Simulation summary

With r2SCAN+rVV10, we obtain for Mn2LuPbTe8 in Amm2, #38 a minimum ħω_p over polarizations of 0.13 eV, a second-highest principal plasma energy divided by the highest of 0.99, a solar absorptivity of a planar surface of 48 %, a daylight transmittance at a film thickness of 10 nm of 57 %, a quasi-static Q_LSPR (−ε1/ε2) at 633 nm of 0.00 and a reflectivity at 633 nm of 22 %.